MoHf2 (Cmcm, No. 63); SCAN; density of states within about 0.2 eV of the Fermi level 1.034 states/eV per atom